- gaseous Rh(acac)(CO)⁻, doublet, anion of: (acetylacetonato)(carbonyl)rhodium: ωB97X-D3(BJ) Hirshfeld charge of the rhodium atom -0.02 e, Hirshfeld partial charge on the acetylacetonate (acac) group -0.60 e, Hirshfeld charge of the carbonyl ligand -0.38 e, Hirshfeld Nα − Nβ for the Rh atom 0.91, Hirshfeld spin population on the acetylacetonato ligand 0.06, Hirshfeld fragment spin population ρ_spin of the carbonyl ligand 0.02
- gaseous RhO(OH)⁻, quartet, anion of: hydroxooxorhodium: ωB97X-D3(BJ) Hirshfeld charge of the rhodium atom 0.06 e, Hirshfeld charge of the monatomic O ligand on the Rh center -0.58 e, total Hirshfeld charge on the hydroxido ligand -0.49 e, Hirshfeld Nα − Nβ for the Rh atom 2.15, spin population (Hirshfeld) of the terminal oxygen attached to the central rhodium 0.73, Hirshfeld spin on the coordinated OH group 0.12
- gaseous RhH(PF3)3⁻, doublet, anion of: hydridotris(trifluorophosphine)rhodium: ωB97X-D3(BJ) Hirshfeld charge of the rhodium atom -0.12 e, Hirshfeld charge of the hydrogen atom -0.10 e, Hirshfeld charge on each trifluorophosphine ligand -0.26 e, Hirshfeld Nα − Nβ for the Rh atom 0.52, Hirshfeld Nα − Nβ for the H atom 0.09, Hirshfeld spin population on each trifluorophosphine ligand 0.13
- gaseous RhCp(PMe3)⁺, doublet, cation of: (cyclopentadienyl)(trimethylphosphine)rhodium: ωB97X-D3(BJ) Hirshfeld charge of the rhodium atom 0.37 e, Hirshfeld partial charge on the cyclopentadienyl (Cp) ligand 0.20 e, Hirshfeld charge on the trimethylphosphine ligand 0.43 e, Hirshfeld Nα − Nβ for the Rh atom 0.69, Hirshfeld spin on Cp 0.26, spin population on PMe₃ (Hirshfeld) 0.05
- gaseous RhMeCl, name: chloro(methyl)rhodium: ωB97X-D3(BJ) Hirshfeld charge of the rhodium atom 0.40 e, Hirshfeld partial charge on the methyl (Me) ligand -0.09 e, Hirshfeld charge of the chlorine atom -0.31 e, Hirshfeld Nα − Nβ for the Rh atom 0.98, Hirshfeld-partitioned spin population of the methyl fragment -0.01, Hirshfeld Nα − Nβ for the Cl atom 0.02
- gaseous Rh(O2CH)3⁻, doublet, anion of: tris(formato)rhodium: ωB97X-D3(BJ) Hirshfeld charge of the rhodium atom 0.49 e, least positive Hirshfeld charge on one formato ligand -0.52 e, most positive Hirshfeld charge on one formato ligand -0.44 e, Hirshfeld Nα − Nβ for the Rh atom 0.91, lowest Hirshfeld spin population on one formato ligand 0.01, highest Hirshfeld spin population on one formato ligand 0.04
- gaseous RhF⁻, quartet, anion of: rhodium monofluoride: ωB97X-D3(BJ) (remark: a ground state's spin is unsure) Hirshfeld charge of the rhodium atom -0.47 e, Hirshfeld charge of the fluorine atom -0.53 e, Hirshfeld Nα − Nβ for the Rh atom 2.89, Hirshfeld Nα − Nβ for the F atom 0.11
- gaseous RhMe3⁺, doublet, cation of: trimethylrhodium: ωB97X-D3(BJ) Hirshfeld charge of the rhodium atom 0.70 e, Hirshfeld group charge of each methyl ligand 0.10 e, Hirshfeld Nα − Nβ for the Rh atom 0.92, Hirshfeld spin population per CH3 ligand 0.03
- gaseous RhClBr2, name: dibromochlororhodium: ωB97X-D3(BJ) (remark: a ground state's spin is unsure) Hirshfeld charge of the rhodium atom 0.40 e, Hirshfeld charge of the chlorine atom -0.17 e, Hirshfeld partial charge on each bromine atom -0.12 e
- gaseous RhF(CO)3, name: tricarbonylfluororhodium: ωB97X-D3(BJ) Hirshfeld charge of the rhodium atom 0.25 e, Hirshfeld charge of the fluorine atom -0.39 e, algebraically smallest Hirshfeld charge of an individual carbon monoxide ligand -0.05 e, max. signed Hirshfeld charge on one CO ligand 0.09 e
- gaseous RhCl2⁺, quintet, cation of: rhodium dichloride: ωB97X-D3(BJ) (remark: a ground state's spin is unsure) Hirshfeld charge of the rhodium atom 0.86 e, Hirshfeld partial charge on each chlorine atom 0.07 e, Hirshfeld Nα − Nβ for the Rh atom 2.75, Hirshfeld spin population ρ_spin of each Cl 0.62
- gaseous Rh(OAc)3, name: tris(acetato)rhodium: ωB97X-D3(BJ) Hirshfeld charge of the rhodium atom 0.58 e, Hirshfeld charge on each acetato ligand -0.19 e
- gaseous RhOCl, name: chlorooxorhodium: ωB97X-D3(BJ) Hirshfeld charge of the rhodium atom 0.53 e, Hirshfeld charge of the oxygen atom -0.25 e, Hirshfeld charge of the chlorine atom -0.27 e, Hirshfeld Nα − Nβ for the Rh atom 1.29, Hirshfeld Nα − Nβ for the O atom 0.66, Hirshfeld Nα − Nβ for the Cl atom 0.06
- gaseous RhBr2⁺, triplet, cation of: rhodium dibromide: ωB97X-D3(BJ) (remark: a ground state's spin is unsure) Hirshfeld charge of the rhodium atom 0.67 e, Hirshfeld partial charge on each bromine atom 0.17 e, Hirshfeld Nα − Nβ for the Rh atom 1.38, Hirshfeld spin population ρ_spin of each Br 0.31
- gaseous Rh(C2H4)⁻, singlet, anion of: (ethylene)rhodium: ωB97X-D3(BJ) Hirshfeld charge of the rhodium atom -0.51 e, sum of Hirshfeld atomic charges over the ethylene ligand -0.49 e
- gaseous Rh(OH)3, name: trihydroxorhodium: ωB97X-D3(BJ) Hirshfeld charge of the rhodium atom 0.50 e, Hirshfeld partial charge of each hydroxide ligand -0.17 e
- gaseous Rh(thd)(CO)⁻, doublet, anion of: carbonyl(2,2,6,6-tetramethyl-3,5-heptanedionato)rhodium: ωB97X-D3(BJ) Hirshfeld charge of the rhodium atom -0.02 e, Hirshfeld charge on the 2,2,6,6-tetramethyl-3,5-heptanedionato ligand -0.60 e, Hirshfeld charge of the carbonyl ligand -0.38 e, Hirshfeld Nα − Nβ for the Rh atom 0.91, Hirshfeld spin population on the 2,2,6,6-tetramethyl-3,5-heptanedionato ligand 0.06, Hirshfeld fragment spin population ρ_spin of the carbonyl ligand 0.03
- gaseous Rh(EtCp), name: (ethylcyclopentadienyl)rhodium: ωB97X-D3(BJ) Hirshfeld charge of the rhodium atom 0.23 e, Hirshfeld charge of the ethylcyclopentadienyl group -0.23 e, Hirshfeld Nα − Nβ for the Rh atom 1.58, Hirshfeld spin population on the ethylcyclopentadienyl ligand 0.42
- gaseous RhMeCl⁺, triplet, cation of: chloro(methyl)rhodium: ωB97X-D3(BJ) Hirshfeld charge of the rhodium atom 0.80 e, Hirshfeld partial charge on the methyl (Me) ligand 0.19 e, Hirshfeld charge of the chlorine atom 0.01 e, Hirshfeld Nα − Nβ for the Rh atom 1.67, Hirshfeld-partitioned spin population of the methyl fragment -0.01, Hirshfeld Nα − Nβ for the Cl atom 0.33
- gaseous Rh(acac)(chd)⁺, doublet, cation of: (acetylacetonato)(1,3-cyclohexadiene)rhodium: ωB97X-D3(BJ) Hirshfeld charge of the rhodium atom 0.59 e, Hirshfeld partial charge on the acetylacetonate (acac) group -0.05 e, Hirshfeld charge on the 1,3-cyclohexadiene ligand 0.46 e, Hirshfeld Nα − Nβ for the Rh atom 0.95, Hirshfeld spin population on the acetylacetonato ligand 0.03, Hirshfeld spin population on the 1,3-cyclohexadiene ligand 0.01
- gaseous Rh(thd)(CO)2⁺, doublet, cation of: dicarbonyl(2,2,6,6-tetramethyl-3,5-heptanedionato)rhodium: ωB97X-D3(BJ) Hirshfeld charge of the rhodium atom 0.58 e, Hirshfeld charge on the 2,2,6,6-tetramethyl-3,5-heptanedionato ligand 0.06 e, Hirshfeld charge on each CO ligand 0.18 e, Hirshfeld Nα − Nβ for the Rh atom 0.96, Hirshfeld spin population on the 2,2,6,6-tetramethyl-3,5-heptanedionato ligand 0.04, Hirshfeld spin population on each CO ligand 0.00
- gaseous Rh(allyl)⁺, doublet, cation of: (allyl)rhodium: ωB97X-D3(BJ) Hirshfeld charge of the rhodium atom 0.68 e, total Hirshfeld charge of the allyl fragment 0.32 e, Hirshfeld Nα − Nβ for the Rh atom 1.01, Hirshfeld spin population on the allyl ligand -0.01
- gaseous RhI4⁻, singlet, anion of: rhodium tetraiodide: ωB97X-D3(BJ) (remark: a ground state's spin is unsure) Hirshfeld charge of the rhodium atom 0.15 e, lowest I Hirshfeld atomic charge -0.36 e, most positive stockholder (Hirshfeld) charge of any I atom -0.21 e
- gaseous RhCp(N2), name: (cyclopentadienyl)(dinitrogen)rhodium: ωB97X-D3(BJ) (remark: a ground state's spin is unsure) Hirshfeld charge of the rhodium atom 0.19 e, Hirshfeld partial charge on the cyclopentadienyl (Cp) ligand -0.18 e, Hirshfeld charge on the dinitrogen ligand -0.02 e, Hirshfeld Nα − Nβ for the Rh atom 1.50, Hirshfeld spin on Cp 0.40, Hirshfeld spin population on the dinitrogen ligand 0.11
- gaseous RhF4⁺, singlet, cation of: rhodium tetrafluoride: ωB97X-D3(BJ) (remark: a ground state's spin is unsure) Hirshfeld charge of the rhodium atom 1.22 e, Hirshfeld partial charge on each fluorine atom -0.05 e
- gaseous Rh(acac)(chd)⁻, doublet, anion of: (acetylacetonato)(1,3-cyclohexadiene)rhodium: ωB97X-D3(BJ) Hirshfeld charge of the rhodium atom 0.25 e, Hirshfeld partial charge on the acetylacetonate (acac) group -0.57 e, Hirshfeld charge on the 1,3-cyclohexadiene ligand -0.68 e, Hirshfeld Nα − Nβ for the Rh atom 0.66, Hirshfeld spin population on the acetylacetonato ligand 0.05, Hirshfeld spin population on the 1,3-cyclohexadiene ligand 0.29
- gaseous RhCp(CO)(OH2)⁺, doublet, cation of: aqua(carbonyl)(cyclopentadienyl)rhodium: ωB97X-D3(BJ) Hirshfeld charge of the rhodium atom 0.39 e, Hirshfeld partial charge on the cyclopentadienyl (Cp) ligand 0.28 e, Hirshfeld charge of the carbonyl ligand 0.09 e, Hirshfeld charge on the aqua ligand 0.25 e, Hirshfeld Nα − Nβ for the Rh atom 0.63, Hirshfeld spin on Cp 0.29
- gaseous RhCl4⁻, triplet, anion of: rhodium tetrachloride: ωB97X-D3(BJ) Hirshfeld charge of the rhodium atom 0.37 e, Hirshfeld partial charge on each chlorine atom -0.34 e, Hirshfeld Nα − Nβ for the Rh atom 1.49, Hirshfeld spin population ρ_spin of each Cl 0.13
- gaseous RhCp(thf), name: (cyclopentadienyl)(tetrahydrofuran)rhodium: ωB97X-D3(BJ) Hirshfeld charge of the rhodium atom 0.14 e, Hirshfeld partial charge on the cyclopentadienyl (Cp) ligand -0.30 e, Hirshfeld charge on the tetrahydrofuran ligand 0.15 e, Hirshfeld Nα − Nβ for the Rh atom 1.58, Hirshfeld spin on Cp 0.36, Hirshfeld spin population on the tetrahydrofuran ligand 0.06
- gaseous Rh(EtCp)(CO)⁺, doublet, cation of: carbonyl(ethylcyclopentadienyl)rhodium: ωB97X-D3(BJ) Hirshfeld charge of the rhodium atom 0.46 e, Hirshfeld charge of the ethylcyclopentadienyl group 0.43 e, Hirshfeld charge of the carbonyl ligand 0.11 e, Hirshfeld Nα − Nβ for the Rh atom 0.66, Hirshfeld spin population on the ethylcyclopentadienyl ligand 0.28, Hirshfeld fragment spin population ρ_spin of the carbonyl ligand 0.06
- gaseous RhCp(PMe3)⁻, doublet, anion of: (cyclopentadienyl)(trimethylphosphine)rhodium: ωB97X-D3(BJ) Hirshfeld charge of the rhodium atom -0.08 e, Hirshfeld partial charge on the cyclopentadienyl (Cp) ligand -0.67 e, Hirshfeld charge on the trimethylphosphine ligand -0.26 e, Hirshfeld Nα − Nβ for the Rh atom 0.80, Hirshfeld spin on Cp 0.12, spin population on PMe₃ (Hirshfeld) 0.09
- gaseous RhH(PF3)4, name: hydridotetrakis(trifluorophosphine)rhodium: ωB97X-D3(BJ) Hirshfeld charge of the rhodium atom -0.02 e, Hirshfeld charge of the hydrogen atom -0.05 e, least positive Hirshfeld charge on one trifluorophosphine ligand 0.01 e, most positive Hirshfeld charge on one trifluorophosphine ligand 0.05 e